Computed values

PbGa2Br8 (space group C2/m) by r2SCAN+rVV10 -> n(Pb 6s) per atom summed over filled states 2.0, occupied Pb 6s band centre relative to the VBM -6.34 eV, n(Pb 6p) per atom summed over filled states 1.3, n(Ga 4s) per atom summed over filled states 0.9, occupied Ga 4s band centre relative to the VBM -7.15 eV, n(Ga 4p) per atom summed over filled states 1.6
monoclinic strontium calcium iridium oxide (SrCa2IrO6) (space group P21/c) by r²SCAN -> n(Ir 5d) per atom summed over filled states 6.0, occupied Ir 5d band centre relative to the VBM -4.92 eV, n(O 2p) per atom summed over filled states 5.1, occupied O 2p band centre relative to the VBM -2.47 eV